When trigonal InGa2BN4 (space group #156) is calculated with r²SCAN, the mean electron mass is 0.20 m_e.